Simulation summary

According to transition-state theory on HSE06-D3(BJ)//r2SCAN+rVV10, GeH4 adsorbed on amorphous Al2O3 with 7.2 OH per 100 Å² of surface (surface cell area 1.11 nm²) (remark: not checked against measurements; includes a surface proton's move; one patch of a glass that a learned potential made; the slab has a lower form) has an activation energy for molecular desorption from the Arrhenius equation at 250 °C of 0.38 eV, a log10(k_des/s⁻¹) for molecular desorption at 150 °C of 9.9, a log10(k_des/s⁻¹) for molecular desorption at 250 °C of 10.8, a log10(k_des/s⁻¹) for molecular desorption at 350 °C of 11.4 and a log10(k_des/s⁻¹) for molecular desorption at 450 °C of 11.8.

According to transition-state theory on ωB97M-V//r2SCAN+rVV10, (2,4-dimethylpentadienyl)(ethylcyclopentadienyl)ruthenium adsorbed on a full inhibitor layer of (dimethylamino)trimethylsilane (bound by SiMe3(NMe2) + H* → SiC3H9* + C2H7N; 2.8 per nm²), less one molecule per cell, on amorphous SiO2 with 4.1 OH per nm² (1.45 nm² cell) (remark: not checked against measurements; one patch of a glass that a learned potential made; the slab has a lower form; with estimated vibrations) has an activation energy for molecular desorption from the Arrhenius equation at 250 °C of 0.80 eV, a log10(k_des/s⁻¹) for molecular desorption at 150 °C of 9.4, a log10(k_des/s⁻¹) for molecular desorption at 250 °C of 11.2 and a log10(k_des/s⁻¹) for molecular desorption at 350 °C of 12.4.

At the transition-state theory on r2SCAN+rVV10 level, bis(ethylcyclopentadienyl)ruthenium adsorbed on a full inhibitor layer of acetylacetone (enol) (bound by Hacac → C5H7O2* + ½ H2; 2.7 per nm²), less one molecule per cell, on bare W(110) (1.48 nm² cell) (remark: not checked against measurements; with estimated vibrations) shows an activation energy for molecular desorption from the Arrhenius equation at 250 °C of 1.83 eV, a log10 of the pre-exponential factor for molecular desorption in s⁻¹ at 250 °C of 18.7, a log10(k_des/s⁻¹) for molecular desorption at 150 °C of -3.1, a log10(k_des/s⁻¹) for molecular desorption at 250 °C of 1.1 and a log10(k_des/s⁻¹) for molecular desorption at 350 °C of 3.9.

At the transition-state theory on ωB97M-V//r2SCAN+rVV10 level, bis(acetylacetonato)dioxomolybdenum adsorbed on a full inhibitor layer of acetylacetone (enol) (bound by Hacac + NH2* → C5H7O2* + NH3; 3.4 per nm²), less one molecule per cell, on amorphous Si3N4 with 4.3 NH2 and 4.3 NH per nm² (1.16 nm² cell) (remark: not checked against measurements; crowded by its periodic images; one patch of a glass that a learned potential made; the slab has a lower form; with estimated vibrations) shows an activation energy for molecular desorption from the Arrhenius equation at 250 °C of 1.06 eV, a log10(k_des/s⁻¹) for molecular desorption at 150 °C of 5.9, a log10(k_des/s⁻¹) for molecular desorption at 250 °C of 8.4 and a log10(k_des/s⁻¹) for molecular desorption at 350 °C of 10.0.

At the transition-state theory on rev-vdW-DF2//r2SCAN+rVV10 level, HfCl4 adsorbed on a full inhibitor layer of 2,2,6,6-tetramethyl-3,5-heptanedione (enol) (bound by Hthd → C11H19O2* + ½ H2; 1.9 per nm²), less one molecule per cell, on bare Ru(0001) slab (surface cell area 1.57 nm²) (remark: not checked against measurements; with estimated vibrations) shows an activation energy for molecular desorption from the Arrhenius equation at 250 °C of 2.40 eV, a log10(k_des/s⁻¹) for molecular desorption at 150 °C of -11.1, a log10(k_des/s⁻¹) for molecular desorption at 250 °C of -5.6 and a log10(k_des/s⁻¹) for molecular desorption at 350 °C of -1.9.

According to transition-state theory on ωB97M-V//r2SCAN+rVV10, dichlorobis(cyclopentadienyl)hafnium adsorbed on a full inhibitor layer of butanethiol (bound by BuSH + OH* → C4H9S* + H2O; 3.3 per nm²), less one molecule per cell, on amorphous HfO2 with 6.7 OH per nm² (1.19 nm² cell) (remark: not checked against measurements; one patch of a glass that a learned potential made; with estimated vibrations) has an activation energy for molecular desorption from the Arrhenius equation at 250 °C of 0.84 eV, a log10(k_des/s⁻¹) for molecular desorption at 150 °C of 7.6, a log10(k_des/s⁻¹) for molecular desorption at 250 °C of 9.6 and a log10(k_des/s⁻¹) for molecular desorption at 350 °C of 10.9.